Computed values

formula, space group, system, functional, remark, result
hafnium iron silicide (HfFe6Si6), P6/mmm, -, PET-OMat-S (machine-learned potential), not the ground state, energy of formation -0.48 eV/atom
BaPbZrRuO6, P4mm, -, SevenNet-0 (machine-learned potential), without LO-TO splitting, top optical phonon 640 cm-1
lanthanum ruthenium silicide (LaRu2Si2), I4/mmm, -, GGA-PBEsol, -, density of states within about 0.2 eV of the Fermi level 0.440 states/eV per atom
ordered InP0.375As0.625, Pm, (001)-plane biaxial strain: +2%, PET-OMat-S+D3(BJ) (machine-learned potential), -, "energy relative to the unstrained cell 7.930 meV/atom; mean in-plane stress, positive in tension 2.256 GPa"
HfVZr2S8, C2/m, -, MACE-MPA-0 (machine-learned potential), -, lowest optical phonon at the zone centre (negative if imaginary) 12.36 cm⁻¹
lithium niobium oxide (Li4NbO4), I4/m, (001)-plane biaxial strain: +1.5%, GGA-PBEsol, -, strain normal to the (001) plane -1.224 %
TiMo2Si2C5, R3m, -, GGA-PBE, -, volume 11.9 Å³/atom
tantalum zirconium silicide (TaZrSi2), R-3m, -, GGA-PBEsol, -, volume 17.7 Å³/atom
InAl2PAs2, I-4m2, at 2 GPa, r²SCAN, -, mean electron mass 0.33 m_e
lanthanum aluminum hydride (LaAlH6), R-3m, -, GGA-PBEsol, -, volume 9.3 Å³/atom
RuB2, Pmmn, +1% uniaxial strain along [001], r²SCAN, -, longest distance from Ru to its first shell of neighbours 2.295 Å; mean transverse strain -0.196 %
Y-Ru-Al compound YRu4Al8, I4/mmm, -, PET-OMat-S (machine-learned potential), without LO-TO splitting, top optical phonon 404 cm-1
ordered Ge0.5Si0.5C, P-6m2, -, r²SCAN, doubtful: it includes the strain energy of another functional's geometry, energy of formation 0.52 eV/atom
In2Ga4Se3S3, -, "sheet, +3% uniaxial strain along a shortest lattice vector", GGA-PBEsol, doubtful, ionization energy 5.96 eV
FeSi-type AlPt, -, -, GGA-PBE, doubtful, density of states within about 0.2 eV of the Fermi level 0.159 states/eV per atom
tantalum molybdenum chromium nitride (TaMo2CrN4), P3m1, at 9 GPa, GGA-PBEsol, doubtful, change in volume -2.307 %
lithium copper nickel oxide (Li3CuNi4O8), C2/m, -, r²SCAN, -, net moment 0.50 μB/atom
Ag-Zn compound Ag3Zn, Pm-3m, -, GGA-PBE, doubtful, density of states within about 0.2 eV of the Fermi level 0.265 states/eV per atom
ordered Si0.125Ge0.875, Pmm2, (100)-plane biaxial strain: +2%, CHGNet 0.3.0 (machine-learned potential), -, volume 23.7 Å³/atom
Sr2OI2, Cmmm, -, SevenNet-0 (machine-learned potential), -, shear modulus (Hill average) 10.93 GPa; Young's modulus (Hill average) 29.10 GPa; Poisson's ratio (Hill average) 0.332; longitudinal speed of sound in a polycrystal 3.044 km/s; transverse speed of sound in a polycrystal 1.528 km/s; elastic Debye temperature 161.4 K
cobalt nickel silicide (Co3NiSi4), R3, -, GGA-PBE, -, density of states within about 0.2 eV of the Fermi level 0.393 states/eV per atom
YScSi2O7, C2, (001)-plane biaxial strain: +0.75%, LDA, -, calculated band gap 4.43 eV
Ga4PAsSb2, R3m, -, GGA-PBE, -, density of states within about 0.2 eV of the Fermi level 0.042 states/eV per atom
Ga4TeSe2S, P3m1, -, MACE-MPA-0+D3(BJ) (machine-learned potential), without LO-TO splitting, top optical phonon 299 cm-1